When a (11-20)-oriented surface of Pb2SnSSe2 in P-3m1 (film thickness 8.5 Å) is calculated with SG4, the calculated direct band gap is 1.035 eV.
When Cd5ZnO6 in C2/m is calculated with hybrid DFT (HSE06), the calculated direct band gap is 1.078 eV.
When a (100)-oriented surface of orthorhombic yttrium indium oxide (film thickness 11.6 Å) is calculated with HISS, the calculated direct band gap is 4.177 eV.
When ZnMoN2 in P63mc is calculated with HSEsol, the calculated direct band gap is 2.027 eV.
We ran HSE12 on an ultrathin sheet of Ti2TeSe6 in C2/m (N = 2 layers) and found that its calculated direct band gap is 0.897 eV.
When a (100)-oriented surface of Rb2HOCl in P21/m (film thickness 12.5 Å) is calculated with hybrid DFT (HSE06), the calculated direct band gap is 4.607 eV.
We ran DFT (LDA) on a (100)-oriented surface of GaAl4N5 in I-4 (film thickness 7.0 Å) and found that its calculated direct band gap is 0.604 eV.
When Ba2MgB2S6 in C2/m is calculated with HISS+SOC, the calculated direct band gap is 3.272 eV.
We ran HSE12 on the (101) surface of rutile SnO2 in P42/mnm (5.3 Å film) and found that its calculated direct band gap is 2.873 eV. When SnO2 (P42/mnm) is measured, the band gap is 3.7 eV (n-type).
We ran hybrid DFT (HSE06) on a (110)-oriented surface of BeSnSb2 in I-42d (film thickness 19.2 Å) and found that its calculated direct band gap is 0.751 eV.
When SnTaNbO6 in Cm is calculated with hybrid DFT (HSE06), the calculated direct band gap is 3.876 eV.
When InAl2As3 in Cc is calculated with DFT (r2SCAN), the calculated direct band gap is 1.704 eV.
When a (11-20)-oriented surface of InGa3P3As in R3m (film thickness 9.9 Å) is calculated with r²SCAN+D4, the calculated direct band gap is 1.468 eV.
When Ga2NP in Pmc21 is calculated with HISS, the calculated direct band gap is 1.527 eV.
When an ultrathin sheet of strontium iodide (SrI2) in R-3m (N = 2 layers) is calculated with r²SCAN+D3(BJ), the calculated direct band gap is 4.925 eV.
When a (10-10)-oriented surface of AlSnO3 in P-31m (film thickness 8.6 Å) is calculated with hybrid DFT (HSE06), the calculated direct band gap is 3.562 eV.
When a (11-20)-oriented surface of TlGeSbBr6 in P312 (film thickness 14.3 Å) is calculated with HISS (remark: doubtful: the cells may differ in a second way, such as a distortion that only some of them made, so their differences needn't come from the stated change), the calculated direct band gap is 3.403 eV.
We ran optB88-vdW on a (100)-oriented surface of calcium hexafluorotitanate (CaTiF6) in C2/m (film thickness 12.3 Å) (remark: doubtful: this method may have relaxed the cell to another structure than the given one) and found that its calculated direct band gap is 4.456 eV.
When the (100) surface of RbK4F5 in C2/m (11.0 Å film) is calculated with hybrid DFT (HSE06), the calculated direct band gap is 5.568 eV.
We ran N12-SX on the (010) surface of CdHg2S2Se in Cmc21 (10.9 Å film) and found that its calculated direct band gap is 1.515 eV.
We ran HSEsol on BaAs3 in P21/c and found that its calculated direct band gap is 1.783 eV.
We ran DFT (r2SCAN) on Sr2MgSb2 in Cmc21 and found that its calculated direct band gap is 1.481 eV.
We ran hybrid DFT (HSE06) on the (001) surface of SrSnF6 in Fm-3m (13.1 Å film) and found that its calculated direct band gap is 7.490 eV.
We ran hybrid DFT (HSE06) on Pb5SnSe6 in Amm2 and found that its calculated direct band gap is 1.179 eV.